Relaxed structures from a DFT study of these cases:
- a 2-atom Ru cluster on hydroxylated monoclinic HfO2(-111), with 2.3 terminal OH and 2.3 bridging OH per nm²
- a single Ru adatom on hydroxylated monoclinic HfO2(-111), with 2.3 terminal OH and 2.3 bridging OH per nm²
- a 3-atom Ru cluster on hydroxylated monoclinic HfO2(-111), with 2.3 terminal OH and 2.3 bridging OH per nm²
- a 4-atom Ru cluster on hydroxylated monoclinic HfO2(-111), with 2.3 terminal OH and 2.3 bridging OH per nm²
- a 5-atom Ru cluster on hydroxylated monoclinic HfO2(-111), with 2.3 terminal OH and 2.3 bridging OH per nm²
- a 6-atom Ru cluster on hydroxylated monoclinic HfO2(-111), with 2.3 terminal OH and 2.3 bridging OH per nm²

They can include metastable forms and reference structures, such as a clean host or a free molecule. Learned potentials proposed many of the starting structures, and made any amorphous part.

A slab (H12Hf36O78Ru4, net moment 6 μB), relaxed in r2SCAN+rVV10 with the first 45 atoms held:
130
Lattice="11.8704 0 0 -4.9449 11.0328 0 0 0 29.8" pbc="T T F"
H 5.752 0.768 2.002
H 0.146 4.445 2.002
H 6.412 8.123 2.002
O 6.536 0.736 2.554
O 0.931 4.414 2.554
O 7.197 8.091 2.554
H 7.313 2.318 2.788
H 1.708 5.995 2.788
H -3.897 9.673 2.788
O 7.826 3.063 3.194
O 2.221 6.74 3.194
O -3.384 10.418 3.194
O 10.59 0.437 3.717
O 4.985 4.115 3.717
O -0.62 7.792 3.717
O 4.18 0.523 3.891
O -1.425 4.201 3.891
O 4.84 7.878 3.891
O 1.743 1.993 4.308
Hf 9.5 2.306 4.263
O 8.008 5.67 4.308
Hf 3.895 5.984 4.263
O 2.403 9.348 4.308
Hf -1.71 9.662 4.263
Hf 6.26 0.164 4.484
O 8.253 0.694 4.527
Hf 3.756 2.563 4.467
Hf 0.655 3.842 4.484
O 2.648 4.372 4.527
Hf -1.849 6.241 4.467
Hf 6.92 7.519 4.484
O -2.957 8.05 4.527
Hf 4.416 9.918 4.467
Hf 0.508 0.409 4.787
Hf 6.773 4.087 4.787
Hf 1.168 7.764 4.787
O 5.818 2.115 5.187
O 0.212 5.793 5.187
O 6.478 9.47 5.187
O -0.556 2.245 5.378
O 5.71 5.923 5.378
O 0.105 9.6 5.378
O 8.502 3.201 5.728
O 2.897 6.879 5.728
O -2.708 10.556 5.728
O 3.718 2.78 6.431
O -1.894 6.47 6.428
O 4.356 10.151 6.439
O 6.634 0.16 6.813
O 1.013 3.833 6.785
O 7.274 7.521 6.789
O 0.864 7.659 6.94
O 0.202 0.307 6.951
O 6.472 3.967 6.954
Hf 5.508 1.969 7.29
Hf -0.11 5.661 7.29
Hf 6.119 9.354 7.329
Hf 5.999 5.969 7.543
Hf 0.399 9.649 7.547
O 4.223 0.412 7.558
Hf -0.277 2.29 7.567
O -1.392 4.1 7.553
O 4.869 7.755 7.55
O 9.628 1.687 7.735
Hf 8.518 3.507 7.742
O 4.031 5.343 7.707
Hf 2.909 7.174 7.749
O -1.574 9.044 7.696
Hf -2.694 10.86 7.74
Hf 2.759 3.794 7.969
Hf -2.85 7.485 7.962
Hf 8.402 0.084 8.06
O 1.776 1.81 8.328
O 8.041 5.499 8.316
O 2.408 9.144 8.362
O 1.625 5.632 8.509
O -3.965 9.316 8.513
O 7.24 1.953 8.569
O -1.071 6.662 8.848
O 4.514 2.89 8.866
O 5.141 10.25 8.889
O -0.227 2.694 9.582
O 6.011 6.301 9.562
O 0.402 9.997 9.594
O 8.845 3.618 9.887
O 3.229 7.2 9.889
O -2.34 10.9 9.889
O 2.444 3.692 10.072
O -3.178 7.375 10.074
O 3.058 10.991 10.193
Hf 1.5 1.719 10.441
Hf 7.748 5.402 10.453
Hf 2.141 9.031 10.501
O 0.268 0.155 10.702
Hf 7.622 2.007 10.73
O 6.458 3.842 10.728
Hf -3.628 9.327 10.721
Hf 4.493 3.235 10.806
O 0 5.108 10.804
Hf 1.993 5.623 10.782
Hf -1.112 6.919 10.802
O 6.262 8.733 10.812
O 0.896 7.464 10.945
Hf 5.205 10.604 11.029
O 5.679 1.445 11.088
Hf -1.283 3.54 11.083
Hf 5.006 7.138 11.08
Hf -0.592 10.847 11.076
O 9.686 1.631 11.198
O 4.065 5.242 11.419
O -1.577 8.962 11.416
O 3.259 1.669 11.548
O -2.343 5.405 11.567
O 3.773 8.779 11.743
O 0.476 2.721 12.149
O 6.692 6.311 12.12
O 1.033 9.96 12.153
H 1.005 3.521 12.494
H 7.2 7.001 12.585
O 7.866 2.741 12.693
O 1.718 4.949 12.707
H 1.597 10.526 12.705
O -3.855 8.843 12.794
H 7.231 3.311 13.134
H 2.509 4.911 13.252
H -3.015 8.805 13.267
Ru 4.255 10.086 13.398
Ru 9.171 1.376 13.644
Ru 6.548 10.177 13.558
Ru -0.394 1.391 13.749

A slab (H12Hf36O78Ru4, net moment 6 μB), relaxed in r2SCAN+rVV10 with the first 45 atoms held:
130
Lattice="11.8704 0 0 -4.9449 11.0328 0 0 0 29.8" pbc="T T F"
H 5.752 0.768 2.002
H 0.146 4.445 2.002
H 6.412 8.123 2.002
O 6.536 0.736 2.554
O 0.931 4.414 2.554
O 7.197 8.091 2.554
H 7.313 2.318 2.788
H 1.708 5.995 2.788
H -3.897 9.673 2.788
O 7.826 3.063 3.194
O 2.221 6.74 3.194
O -3.384 10.418 3.194
O 10.59 0.437 3.717
O 4.985 4.115 3.717
O -0.62 7.792 3.717
O 4.18 0.523 3.891
O -1.425 4.201 3.891
O 4.84 7.878 3.891
O 1.743 1.993 4.308
Hf 9.5 2.306 4.263
O 8.008 5.67 4.308
Hf 3.895 5.984 4.263
O 2.403 9.348 4.308
Hf -1.71 9.662 4.263
Hf 6.26 0.164 4.484
O 8.253 0.694 4.527
Hf 3.756 2.563 4.467
Hf 0.655 3.842 4.484
O 2.648 4.372 4.527
Hf -1.849 6.241 4.467
Hf 6.92 7.519 4.484
O -2.957 8.05 4.527
Hf 4.416 9.918 4.467
Hf 0.508 0.409 4.787
Hf 6.773 4.087 4.787
Hf 1.168 7.764 4.787
O 5.818 2.115 5.187
O 0.212 5.793 5.187
O 6.478 9.47 5.187
O -0.556 2.245 5.378
O 5.71 5.923 5.378
O 0.105 9.6 5.378
O 8.502 3.201 5.728
O 2.897 6.879 5.728
O -2.708 10.556 5.728
O 3.719 2.782 6.431
O -1.894 6.47 6.429
O 4.356 10.151 6.438
O 6.635 0.161 6.812
O 1.014 3.834 6.787
O 7.274 7.519 6.79
O 0.864 7.66 6.938
O 0.202 0.307 6.952
O 6.472 3.968 6.955
Hf 5.508 1.969 7.291
Hf -0.109 5.661 7.289
Hf 6.12 9.354 7.33
Hf 6 5.969 7.543
Hf 0.399 9.649 7.543
O 4.223 0.413 7.556
Hf -0.276 2.29 7.57
O -1.391 4.1 7.554
O 4.87 7.754 7.553
O 9.63 1.687 7.736
Hf 8.519 3.507 7.744
O 4.03 5.344 7.708
Hf 2.909 7.173 7.747
O -1.572 9.044 7.697
Hf -2.695 10.857 7.742
Hf 2.759 3.794 7.968
Hf -2.85 7.486 7.964
Hf 8.402 0.086 8.058
O 1.78 1.808 8.33
O 8.043 5.5 8.319
O 2.412 9.143 8.36
O 1.624 5.635 8.512
O -3.965 9.314 8.514
O 7.243 1.953 8.57
O -1.062 6.668 8.849
O 4.516 2.892 8.864
O 5.137 10.248 8.886
O -0.226 2.696 9.583
O 6.006 6.29 9.562
O 0.412 10.004 9.585
O 8.845 3.617 9.889
O 3.218 7.205 9.893
O -2.335 10.889 9.893
O 2.446 3.694 10.07
O -3.171 7.377 10.075
O 3.051 10.985 10.194
Hf 1.501 1.72 10.441
Hf 7.747 5.398 10.456
Hf 2.154 9.04 10.495
O 0.271 0.152 10.685
Hf 7.621 2.001 10.736
O 6.459 3.836 10.737
Hf -3.634 9.323 10.736
Hf 4.494 3.232 10.804
O -0.001 5.107 10.805
Hf 1.993 5.623 10.786
Hf -1.111 6.913 10.802
O 6.263 8.723 10.795
O 0.901 7.467 11.001
Hf 5.212 10.6 11.027
O 5.679 1.431 11.064
Hf -1.286 3.534 11.089
Hf 5.005 7.135 11.079
Hf -0.594 10.85 11.061
O 9.692 1.624 11.182
O 4.063 5.242 11.42
O -1.573 8.959 11.446
O 3.26 1.673 11.546
O -2.342 5.406 11.569
O 3.78 8.785 11.743
O 0.49 2.718 12.139
O 6.689 6.309 12.118
O 1.009 9.946 12.162
H 1.013 3.517 12.488
H 7.201 7.007 12.572
O 7.905 2.762 12.682
O 1.722 4.954 12.715
H 0.767 9.219 12.745
O -3.864 8.768 12.792
H 7.279 3.34 13.127
H 2.521 4.906 13.247
H -3.022 8.732 13.261
Ru 4.257 10.135 13.393
Ru 6.559 10.145 13.534
Ru 9.23 1.412 13.636
Ru -0.332 1.361 13.749

A slab (H12Hf36O78Ru4, net moment 6 μB), relaxed in r2SCAN+rVV10 with the first 45 atoms held:
130
Lattice="11.8704 0 0 -4.9449 11.0328 0 0 0 29.8" pbc="T T F"
H 5.752 0.768 2.002
H 0.146 4.445 2.002
H 6.412 8.123 2.002
O 6.536 0.736 2.554
O 0.931 4.414 2.554
O 7.197 8.091 2.554
H 7.313 2.318 2.788
H 1.708 5.995 2.788
H -3.897 9.673 2.788
O 7.826 3.063 3.194
O 2.221 6.74 3.194
O -3.384 10.418 3.194
O 10.59 0.437 3.717
O 4.985 4.115 3.717
O -0.62 7.792 3.717
O 4.18 0.523 3.891
O -1.425 4.201 3.891
O 4.84 7.878 3.891
O 1.743 1.993 4.308
Hf 9.5 2.306 4.263
O 8.008 5.67 4.308
Hf 3.895 5.984 4.263
O 2.403 9.348 4.308
Hf -1.71 9.662 4.263
Hf 6.26 0.164 4.484
O 8.253 0.694 4.527
Hf 3.756 2.563 4.467
Hf 0.655 3.842 4.484
O 2.648 4.372 4.527
Hf -1.849 6.241 4.467
Hf 6.92 7.519 4.484
O -2.957 8.05 4.527
Hf 4.416 9.918 4.467
Hf 0.508 0.409 4.787
Hf 6.773 4.087 4.787
Hf 1.168 7.764 4.787
O 5.818 2.115 5.187
O 0.212 5.793 5.187
O 6.478 9.47 5.187
O -0.556 2.245 5.378
O 5.71 5.923 5.378
O 0.105 9.6 5.378
O 8.502 3.201 5.728
O 2.897 6.879 5.728
O -2.708 10.556 5.728
O 3.719 2.775 6.442
O -1.899 6.471 6.425
O 4.351 10.133 6.44
O 6.632 0.169 6.82
O 1.018 3.825 6.787
O 7.266 7.522 6.787
O 0.204 0.309 6.95
O 0.856 7.653 6.934
O 6.473 3.962 6.956
Hf 5.51 1.974 7.302
Hf -0.112 5.657 7.288
Hf 6.123 9.351 7.319
O -1.393 4.101 7.545
Hf 5.997 5.962 7.537
Hf 0.391 9.648 7.533
O 4.223 0.418 7.573
Hf -0.277 2.292 7.575
O 4.874 7.749 7.592
O 9.624 1.687 7.711
Hf 8.523 3.506 7.743
O 4.028 5.332 7.693
Hf 2.905 7.152 7.747
O -1.581 9.05 7.69
Hf -2.699 10.868 7.746
Hf 2.754 3.782 7.991
Hf -2.854 7.49 7.959
Hf 8.4 0.097 8.058
O 8.037 5.508 8.312
O 2.396 9.128 8.342
O 1.772 1.806 8.354
O 1.619 5.619 8.502
O -3.974 9.327 8.513
O 7.25 1.95 8.601
O -1.074 6.673 8.837
O 4.55 2.915 8.896
O 5.164 10.272 8.883
O -0.237 2.687 9.575
O 5.998 6.214 9.575
O 0.371 9.976 9.584
O 8.844 3.634 9.861
O 3.21 7.163 9.889
O -2.366 10.897 9.904
O 2.445 3.685 10.095
O -3.185 7.387 10.069
O 3.039 10.951 10.148
Hf 2.106 9.024 10.448
Hf 1.436 1.726 10.487
Hf 7.765 5.39 10.457
Hf -3.62 9.34 10.733
O 0.243 0.115 10.832
Hf 7.665 2.003 10.776
Hf 4.514 3.217 10.844
O -0.025 5.12 10.798
Hf 1.971 5.607 10.804
Hf -1.116 6.942 10.79
O 6.271 8.691 10.821
O 6.522 3.804 10.929
O 9.759 1.545 11.011
O 0.885 7.472 10.954
Hf 5.158 10.504 10.988
O 5.703 1.428 11.108
Hf -1.312 3.562 11.115
Hf 5.006 7.08 11.063
Hf -0.598 10.847 11.078
O 4.072 5.222 11.446
O -1.594 8.971 11.453
O 3.26 1.663 11.55
O -2.348 5.473 11.567
O 3.804 8.783 11.632
O 0.392 2.716 12.109
O 6.703 6.31 12.132
O 1.074 9.98 12.138
O 8.805 3.076 12.528
H 0.909 3.437 12.544
H 1.642 10.666 12.541
H 7.173 7.009 12.609
O 1.712 5.065 12.746
O -3.933 9.223 12.841
Ru 9.303 1.066 13.022
H 8.408 3.702 13.142
H 2.511 5.029 13.277
H -3.129 9.119 13.361
Ru 3.962 9.583 13.563
Ru 6.203 10.149 13.75
Ru 9.397 0.114 15.202

A slab (H12Hf36O78Ru4, net moment 4 μB), relaxed in r2SCAN+rVV10 with the first 45 atoms held:
130
Lattice="11.8704 0 0 -4.9449 11.0328 0 0 0 29.8" pbc="T T F"
H 5.752 0.768 2.002
H 0.146 4.445 2.002
H 6.412 8.123 2.002
O 6.536 0.736 2.554
O 0.931 4.414 2.554
O 7.197 8.091 2.554
H 7.313 2.318 2.788
H 1.708 5.995 2.788
H -3.897 9.673 2.788
O 7.826 3.063 3.194
O 2.221 6.74 3.194
O -3.384 10.418 3.194
O 10.59 0.437 3.717
O 4.985 4.115 3.717
O -0.62 7.792 3.717
O 4.18 0.523 3.891
O -1.425 4.201 3.891
O 4.84 7.878 3.891
O 1.743 1.993 4.308
Hf 9.5 2.306 4.263
O 8.008 5.67 4.308
Hf 3.895 5.984 4.263
O 2.403 9.348 4.308
Hf -1.71 9.662 4.263
Hf 6.26 0.164 4.484
O 8.253 0.694 4.527
Hf 3.756 2.563 4.467
Hf 0.655 3.842 4.484
O 2.648 4.372 4.527
Hf -1.849 6.241 4.467
Hf 6.92 7.519 4.484
O -2.957 8.05 4.527
Hf 4.416 9.918 4.467
Hf 0.508 0.409 4.787
Hf 6.773 4.087 4.787
Hf 1.168 7.764 4.787
O 5.818 2.115 5.187
O 0.212 5.793 5.187
O 6.478 9.47 5.187
O -0.556 2.245 5.378
O 5.71 5.923 5.378
O 0.105 9.6 5.378
O 8.502 3.201 5.728
O 2.897 6.879 5.728
O -2.708 10.556 5.728
O 3.722 2.779 6.442
O -1.898 6.476 6.424
O 4.352 10.141 6.439
O 6.636 0.173 6.823
O 1.019 3.825 6.786
O 7.269 7.522 6.785
O 0.857 7.657 6.935
O 0.204 0.31 6.951
O 6.474 3.961 6.958
Hf 5.509 1.975 7.303
Hf -0.112 5.659 7.287
Hf 6.124 9.348 7.318
O -1.395 4.101 7.538
Hf 5.997 5.964 7.538
Hf 0.392 9.65 7.534
O 4.221 0.419 7.562
Hf -0.275 2.293 7.573
O 4.873 7.748 7.576
O 9.623 1.685 7.72
Hf 8.524 3.509 7.74
O 4.031 5.331 7.698
Hf 2.906 7.154 7.748
O -1.577 9.052 7.699
Hf -2.7 10.868 7.748
Hf 2.754 3.783 7.991
Hf -2.854 7.494 7.96
Hf 8.402 0.091 8.06
O 8.038 5.51 8.309
O 2.399 9.131 8.347
O 1.774 1.807 8.353
O 1.619 5.619 8.498
O -3.976 9.327 8.512
O 7.251 1.952 8.615
O -1.079 6.669 8.835
O 4.55 2.904 8.901
O 5.151 10.247 8.881
O -0.23 2.701 9.568
O 6.004 6.239 9.572
O 0.385 10.008 9.582
O 8.848 3.639 9.856
O 3.219 7.158 9.879
O -2.36 10.9 9.905
O 2.451 3.691 10.094
O -3.184 7.394 10.072
O 3.051 10.96 10.173
Hf 1.443 1.732 10.485
Hf 7.765 5.401 10.454
Hf 2.111 9.019 10.455
Hf -3.615 9.345 10.747
O 0.249 0.123 10.815
Hf 7.681 2.009 10.762
Hf 4.522 3.222 10.847
O -0.021 5.124 10.794
Hf 1.978 5.61 10.803
Hf -1.115 6.944 10.788
O 6.527 3.81 10.9
O 0.884 7.473 10.931
O 6.277 8.706 10.858
O 9.764 1.558 11.013
Hf 5.169 10.515 10.989
Hf -1.31 3.572 11.101
Hf 5.006 7.087 11.074
Hf -0.592 10.854 11.078
O 5.727 1.437 11.156
O 4.082 5.222 11.446
O -1.577 8.973 11.44
O 3.268 1.669 11.543
O -2.347 5.47 11.563
O 3.761 8.728 11.662
O 0.384 2.719 12.103
O 6.707 6.307 12.133
O 1.056 9.963 12.146
O 8.755 3.048 12.534
H 0.898 3.433 12.554
H 7.181 6.997 12.619
H 1.605 10.638 12.584
O 1.713 5.071 12.741
O -3.876 9.248 12.857
Ru 9.564 1.139 13.129
H 8.341 3.68 13.131
H 2.505 5.037 13.285
H -3.048 9.166 13.343
Ru 4.072 9.819 13.379
Ru 6.282 10.236 13.811
Ru 9.938 0.387 15.296

A slab (H12Hf36O78Ru4, net moment 4 μB), relaxed in r2SCAN+rVV10 with the first 45 atoms held:
130
Lattice="11.8704 0 0 -4.9449 11.0328 0 0 0 29.8" pbc="T T F"
H 5.752 0.768 2.002
H 0.146 4.445 2.002
H 6.412 8.123 2.002
O 6.536 0.736 2.554
O 0.931 4.414 2.554
O 7.197 8.091 2.554
H 7.313 2.318 2.788
H 1.708 5.995 2.788
H -3.897 9.673 2.788
O 7.826 3.063 3.194
O 2.221 6.74 3.194
O -3.384 10.418 3.194
O 10.59 0.437 3.717
O 4.985 4.115 3.717
O -0.62 7.792 3.717
O 4.18 0.523 3.891
O -1.425 4.201 3.891
O 4.84 7.878 3.891
O 1.743 1.993 4.308
Hf 9.5 2.306 4.263
O 8.008 5.67 4.308
Hf 3.895 5.984 4.263
O 2.403 9.348 4.308
Hf -1.71 9.662 4.263
Hf 6.26 0.164 4.484
O 8.253 0.694 4.527
Hf 3.756 2.563 4.467
Hf 0.655 3.842 4.484
O 2.648 4.372 4.527
Hf -1.849 6.241 4.467
Hf 6.92 7.519 4.484
O -2.957 8.05 4.527
Hf 4.416 9.918 4.467
Hf 0.508 0.409 4.787
Hf 6.773 4.087 4.787
Hf 1.168 7.764 4.787
O 5.818 2.115 5.187
O 0.212 5.793 5.187
O 6.478 9.47 5.187
O -0.556 2.245 5.378
O 5.71 5.923 5.378
O 0.105 9.6 5.378
O 8.502 3.201 5.728
O 2.897 6.879 5.728
O -2.708 10.556 5.728
O 3.711 2.785 6.43
O -1.906 6.48 6.439
O 4.37 10.133 6.429
O 6.619 0.157 6.785
O 1.011 3.838 6.79
O 7.286 7.495 6.801
O 0.204 0.298 6.946
O 6.473 3.982 6.941
O 0.867 7.661 6.949
Hf 5.496 1.978 7.293
Hf -0.143 5.675 7.318
Hf 6.17 9.324 7.292
Hf -0.264 2.287 7.543
Hf 6.004 5.964 7.549
O 4.217 0.42 7.575
O -1.392 4.082 7.555
O 4.888 7.765 7.585
Hf 0.39 9.644 7.559
O 9.635 1.676 7.704
Hf 8.516 3.5 7.748
O 4.024 5.362 7.688
Hf 2.914 7.179 7.737
O -1.567 9.036 7.737
Hf -2.7 10.845 7.75
Hf 8.369 0.12 7.97
Hf 2.756 3.798 7.965
Hf -2.828 7.458 8.053
O 1.778 1.806 8.332
O 2.44 9.159 8.335
O 8.023 5.474 8.368
O 7.235 1.957 8.512
O 1.637 5.639 8.515
O -3.965 9.298 8.501
O 4.543 2.99 8.85
O -1.113 6.586 8.883
O 5.176 10.283 8.853
O -0.251 2.622 9.563
O 5.996 6.254 9.6
O 0.444 10.033 9.577
O 8.831 3.538 9.896
O 3.259 7.22 9.891
O -2.376 10.934 9.914
O 8.048 0.008 10.078
O 2.428 3.69 10.074
O -3.177 7.316 10.201
Hf 2.166 9.073 10.448
Hf 1.482 1.707 10.469
Hf 7.745 5.356 10.502
Hf 1.994 5.638 10.713
O 0.938 7.5 10.738
O 0.194 0.161 10.755
O 5.615 1.426 10.795
Hf 7.605 1.946 10.792
Hf 4.501 3.24 10.805
O 0.005 5.068 10.833
Hf -3.608 9.363 10.843
Hf 5.157 10.58 10.804
O 6.283 8.769 10.909
O 6.511 3.786 10.982
Hf -1.056 6.926 10.959
Hf -0.612 10.895 11.049
Hf -1.255 3.45 11.076
Hf 5.009 7.173 11.061
O -1.451 8.965 11.276
O 9.67 1.577 11.411
O 4.021 5.268 11.419
O 3.27 1.721 11.559
O 3.906 9.023 11.569
O 9.404 5.119 11.75
O 0.43 2.65 12.113
O 6.649 6.327 12.151
O 1.087 10.065 12.176
H 1.628 10.854 12.518
H 0.938 3.316 12.606
O 7.327 1.254 12.708
H 7.174 6.937 12.694
O -3.563 9.676 12.747
O 1.754 5.271 12.812
H 8.114 1.212 13.259
H 2.593 5.225 13.286
Ru -2.021 6.408 13.406
Ru 0.23 6.503 13.612
Ru -2.107 8.679 13.602
Ru 0.185 8.719 13.79
H -2.493 8.629 15.147

A slab (H12Hf36O78Ru4, net moment 4 μB), relaxed in PBEsol with the first 45 atoms held:
130
Lattice="11.8704 0 0 -4.9449 11.0328 0 0 0 29.8" pbc="T T F"
H 5.752 0.768 2.002
H 0.146 4.445 2.002
H 6.412 8.123 2.002
O 6.536 0.736 2.554
O 0.931 4.414 2.554
O 7.197 8.091 2.554
H 7.313 2.318 2.788
H 1.708 5.995 2.788
H -3.897 9.673 2.788
O 7.826 3.063 3.194
O 2.221 6.74 3.194
O -3.384 10.418 3.194
O 10.59 0.437 3.717
O 4.985 4.115 3.717
O -0.62 7.792 3.717
O 4.18 0.523 3.891
O -1.425 4.201 3.891
O 4.84 7.878 3.891
O 1.743 1.993 4.308
Hf 9.5 2.306 4.263
O 8.008 5.67 4.308
Hf 3.895 5.984 4.263
O 2.403 9.348 4.308
Hf -1.71 9.662 4.263
Hf 6.26 0.164 4.484
O 8.253 0.694 4.527
Hf 3.756 2.563 4.467
Hf 0.655 3.842 4.484
O 2.648 4.372 4.527
Hf -1.849 6.241 4.467
Hf 6.92 7.519 4.484
O -2.957 8.05 4.527
Hf 4.416 9.918 4.467
Hf 0.508 0.409 4.787
Hf 6.773 4.087 4.787
Hf 1.168 7.764 4.787
O 5.818 2.115 5.187
O 0.212 5.793 5.187
O 6.478 9.47 5.187
O -0.556 2.245 5.378
O 5.71 5.923 5.378
O 0.105 9.6 5.378
O 8.502 3.201 5.728
O 2.897 6.879 5.728
O -2.708 10.556 5.728
O 3.718 2.774 6.432
O -1.893 6.473 6.426
O 4.355 10.155 6.444
O 6.636 0.16 6.818
O 1.014 3.837 6.781
O 7.266 7.529 6.79
O 0.207 0.305 6.946
O 6.473 3.966 6.949
O 0.868 7.658 6.938
Hf 5.508 1.962 7.286
Hf -0.113 5.657 7.284
Hf 6.113 9.355 7.332
Hf -0.272 2.29 7.549
O -1.399 4.102 7.544
Hf 6 5.973 7.54
Hf 0.406 9.65 7.549
O 4.225 0.41 7.574
O 4.866 7.757 7.562
O 9.63 1.695 7.731
Hf 8.51 3.509 7.738
O 4.026 5.346 7.693
O -1.572 9.044 7.695
Hf -2.697 10.851 7.743
Hf 2.904 7.17 7.751
Hf 2.762 3.796 7.969
Hf -2.854 7.489 7.964
Hf 8.412 0.086 8.079
O 1.787 1.802 8.321
O 8.027 5.51 8.306
O 2.406 9.143 8.37
O 1.625 5.628 8.514
O -3.968 9.314 8.518
O 7.242 1.944 8.569
O -1.074 6.663 8.84
O 4.535 2.915 8.862
O 5.148 10.267 8.902
O -0.182 2.734 9.541
O 5.981 6.254 9.566
O 0.387 9.961 9.601
O 8.798 3.649 9.875
O 3.221 7.197 9.894
O -2.355 10.896 9.9
O 2.449 3.681 10.063
O -3.187 7.372 10.065
O 3.05 10.957 10.225
Hf 1.504 1.719 10.43
Hf 7.729 5.406 10.455
Hf 2.13 9.013 10.507
O 0.252 0.156 10.666
Hf 7.622 1.999 10.722
Hf -3.662 9.321 10.729
Hf 4.495 3.221 10.807
O 6.474 3.818 10.845
O -0.001 5.112 10.784
Hf 1.988 5.614 10.777
Hf -1.124 6.916 10.793
O 6.228 8.721 10.775
O 5.661 1.422 11.043
O 9.698 1.66 10.98
Hf -1.284 3.545 11.006
O 0.884 7.447 10.967
Hf 5.001 7.115 11.098
Hf 5.214 10.649 11.055
Hf -0.6 10.833 11.075
O 4.043 5.226 11.441
O -1.597 8.958 11.431
O 3.252 1.672 11.549
O -2.344 5.399 11.551
O 3.729 8.711 11.803
O 0.385 2.688 12.148
O 6.695 6.321 12.109
O 1.019 9.95 12.152
H 0.944 3.515 12.504
H 7.231 7.05 12.532
O 1.682 4.825 12.672
H 1.612 10.486 12.721
O 7.859 2.421 12.776
O -3.823 8.585 12.763
H 2.494 4.75 13.2
H -2.932 8.572 13.162
H 7.232 2.951 13.293
Ru -0.477 1.145 13.521
Ru 4.355 9.773 13.474
Ru 6.617 9.947 13.474
Ru 9.173 1.012 13.606

A slab (H12Hf36O78Ru4, net moment 4 μB), relaxed in rev-vdW-DF2 with the first 45 atoms held:
130
Lattice="11.8704 0 0 -4.9449 11.0328 0 0 0 29.8" pbc="T T F"
H 5.752 0.768 2.002
H 0.146 4.445 2.002
H 6.412 8.123 2.002
O 6.536 0.736 2.554
O 0.931 4.414 2.554
O 7.197 8.091 2.554
H 7.313 2.318 2.788
H 1.708 5.995 2.788
H -3.897 9.673 2.788
O 7.826 3.063 3.194
O 2.221 6.74 3.194
O -3.384 10.418 3.194
O 10.59 0.437 3.717
O 4.985 4.115 3.717
O -0.62 7.792 3.717
O 4.18 0.523 3.891
O -1.425 4.201 3.891
O 4.84 7.878 3.891
O 1.743 1.993 4.308
Hf 9.5 2.306 4.263
O 8.008 5.67 4.308
Hf 3.895 5.984 4.263
O 2.403 9.348 4.308
Hf -1.71 9.662 4.263
Hf 6.26 0.164 4.484
O 8.253 0.694 4.527
Hf 3.756 2.563 4.467
Hf 0.655 3.842 4.484
O 2.648 4.372 4.527
Hf -1.849 6.241 4.467
Hf 6.92 7.519 4.484
O -2.957 8.05 4.527
Hf 4.416 9.918 4.467
Hf 0.508 0.409 4.787
Hf 6.773 4.087 4.787
Hf 1.168 7.764 4.787
O 5.818 2.115 5.187
O 0.212 5.793 5.187
O 6.478 9.47 5.187
O -0.556 2.245 5.378
O 5.71 5.923 5.378
O 0.105 9.6 5.378
O 8.502 3.201 5.728
O 2.897 6.879 5.728
O -2.708 10.556 5.728
O 3.713 2.774 6.448
O -1.899 6.47 6.44
O 4.352 10.154 6.461
O 6.641 0.16 6.836
O 1.019 3.832 6.798
O 7.271 7.529 6.805
O 0.203 0.3 6.967
O 6.469 3.96 6.97
O 0.864 7.654 6.956
Hf 5.507 1.966 7.309
Hf -0.11 5.659 7.306
Hf 6.114 9.357 7.357
O 4.222 0.408 7.591
Hf -0.272 2.287 7.58
O -1.398 4.099 7.572
Hf 5.999 5.97 7.565
O 4.864 7.754 7.585
Hf 0.405 9.647 7.573
O 9.628 1.684 7.749
O 4.028 5.335 7.717
O -1.574 9.037 7.711
Hf 8.51 3.502 7.757
Hf 2.901 7.162 7.771
Hf -2.698 10.848 7.76
Hf 2.758 3.784 8.007
Hf -2.854 7.478 7.992
Hf 8.411 0.075 8.112
O 8.03 5.503 8.336
O 1.783 1.796 8.361
O 2.407 9.136 8.401
O 1.62 5.62 8.547
O 7.238 1.939 8.612
O -3.972 9.31 8.559
O 4.53 2.894 8.911
O -1.07 6.655 8.882
O 5.153 10.255 8.952
O -0.201 2.705 9.593
O 5.983 6.262 9.603
O 0.384 9.966 9.639
O 8.818 3.64 9.908
O 3.223 7.186 9.932
O -2.351 10.892 9.932
O 2.442 3.674 10.123
O -3.187 7.361 10.113
O 3.042 10.954 10.274
Hf 1.496 1.704 10.487
Hf 7.735 5.398 10.501
Hf 2.131 9.008 10.551
O 0.257 0.14 10.792
Hf 7.626 1.993 10.773
O -0.005 5.089 10.827
Hf -3.647 9.31 10.781
Hf 4.491 3.212 10.87
O 6.468 3.819 10.861
Hf 1.986 5.605 10.851
Hf -1.122 6.903 10.85
O 6.241 8.715 10.857
O 0.883 7.444 11.023
O 5.668 1.418 11.129
O 9.699 1.629 11.067
Hf -1.295 3.527 11.083
Hf 4.997 7.109 11.147
Hf 5.192 10.611 11.138
Hf -0.601 10.825 11.138
O 4.051 5.22 11.503
O -1.593 8.947 11.486
O 3.241 1.654 11.626
O -2.351 5.388 11.631
O 3.75 8.74 11.83
O 0.386 2.676 12.233
O 6.691 6.296 12.182
O 1.019 9.933 12.223
H 0.923 3.474 12.601
H 7.218 7.003 12.633
O 7.909 2.552 12.805
O 1.678 4.909 12.777
O -3.839 8.674 12.848
H 1.594 10.48 12.799
H 7.294 3.136 13.281
H 2.464 4.871 13.345
H -2.974 8.645 13.298
Ru 4.274 9.843 13.584
Ru 6.548 9.978 13.633
Ru -0.498 1.19 13.722
Ru 9.134 1.105 13.769
